First-principles data

With r²SCAN, we obtain for YNbO4 in I41/amd (sheared by +1.5% between the [100] and [001] axes) a strain energy of 0.340 meV per atom and a tangential stress of 0.502 GPa.